Compound & Symmetry & Case & measured & Theory & Remark & Result \\
\hline
Au5Ba & P6/mmm & neutral C_i, 36 atoms/cell & - & r²SCAN & - & maximum host-atom displacement 0.360 Å \\
Na2CoSnO4 & C2/m & (010) surface, 4.7 Å film & - & CHGNet 0.3.0 (machine-learned potential) & - & γ_surf 0.75 J m⁻² \\
(100)-oriented Ru2Si surface & Pnma & thickness t = 10.5 Å & - & r²SCAN & - & DOS within ~0.2 eV of E_F 0.779 states/eV per atom \\
LaPt2Si2 & P4/nmm & Ge_Si (4-fold site), doped with 25% germanium & - & PBE & - & DOS within ~0.4 eV of E_F 0.511 states/eV per atom \\
Ge3N8Si3 & Pm & neutral V_Si (site 2 of 3), 28 atoms/cell & - & PBE & - & mean outward relaxation of the nearest neighbours around the defect 0.114 Å; maximum host-atom displacement 0.211 Å \\
(11-20)-oriented As4In5Sb surface & R3m & thickness t = 4.4 Å & - & LDA & - & calculated bandgap energy 1.36 eV \\
γ''-Ni3Nb & I4/mmm & (100) surface, 3.6 Å film & - & PBE & - & work function 4.52 eV \\
HfSeTe & P3m1 & 2D sheet, 1-layer slab & - & rev-vdW-DF2 & - & DOS within ~0.2 eV of E_F 0.203 states/eV per atom \\
(11-20)-oriented AgAu surface & R-3m & thickness t = 7.3 Å & - & WC & - & DOS within ~0.2 eV of E_F 0.318 states/eV per atom \\
Heusler AlNbNi2 & - & Mn_Nb, 1-in-8 replacement & - & PBEsol & - & substitution energy 0.71 eV \\
CN3Zr4 & C2/m & - & - & PBEsol & - & DOS within ~0.2 eV of E_F 0.292 states/eV per atom \\
(10-11)-oriented As3Sn4 surface & R-3m & thickness t = 7.0 Å & - & r²SCAN & - & work function 4.45 eV \\
(11-20)-oriented AlAs2Ga surface & P3m1 & thickness t = 10.0 Å & - & r²SCAN & doubtful: it includes the strain energy of another functional's geometry & γ_surf 0.70 J m⁻² \\
TeZn & - & thin (10-10)-oriented layer, ca. 11 Å thick, outermost tellurium exchanged for sulfur & - & HSE06@PBE & - & conduction band minimum below the vacuum level 3.65 eV \\
B1 InN & - & - & InN (wurtzite, P63mc): formation enthalpy -21 kJ/mol (298 K) & LDA & doubtful: it includes the strain energy of another functional's geometry & formation enthalpy -0.03 eV per atom \\
L10 NiZn & P4/mmm & (110) surface, 11.5 Å film & - & PBE & - & γ_surf 1.57 J m⁻² \\
Cu & - & thin (111)-oriented layer, ca. 10 Å thick, outermost copper exchanged for palladium & - & r²SCAN & - & DOS within ~0.2 eV of E_F 0.379 states/eV per atom \\
B2 RuTi & Pm-3m & (110) surface, 6.5 Å film & - & SevenNet-0 (machine-learned potential) & - & γ_surf 1.77 J m⁻² \\
Bi2SeTe2 & R-3m & Sb_Se, (0001) biaxial strain ε_∥ = -1% (ordered-cell indexing), 14.3% Sb & - & PBE+D3(BJ) & - & cell parameter a 4.255 Å; average distance from the dopant site to its 6 nearest neighbors 3.112 Å; ΔV_atom/V_atom 0.035 % \\
(11-20)-oriented CrNaSe2 surface & R-3m & thickness t = 7.4 Å & - & PBEsol & - & γ_surf 0.73 J m⁻² \\
CdNiTi & P-62m & - & - & r²SCAN & - & DOS within ~0.4 eV of E_F 0.888 states/eV per atom \\
GeSi11 & Cm & neutral V_Si (site 9 of 11), 36-site supercell, μ_Ge at the Ge-rich limit & - & LDA & doubtful: it includes the strain energy of another functional's geometry & formation energy 3.29 eV \\
GeHf3N8Si2 & Pm & - & - & PET-OMat-S (machine-learned potential) & - & formation enthalpy -1.08 eV per atom \\
Co3Fe2Ni3 & P4mm & neutral Ni_Fe (next to 4 Co and 8 Ni), 32 atoms/cell & - & PBEsol & - & mean outward relaxation of the nearest neighbours around the defect -0.009 Å; maximum host-atom displacement 0.025 Å \\